Sr4Te3 [R-3m, #166] (+2% uniaxial deformation along [11-20], cell otherwise fixed) was studied in r2SCAN, where its computed VBM–CBM gap equals 0.00 eV.
KCdP [P-6m2, #187] was studied in r2SCAN, where its electron band mass equals 0.08 m₀.